Computed values

According to rSCAN, CaZnC2O6 (R-3) (remark: doubtful: it includes the strain energy of another functional's geometry) has an energy of mixing ΔE_mix (reference states: CaCO3 and ZnCO3, both in space group R-3c) of 0.503 meV atom⁻¹.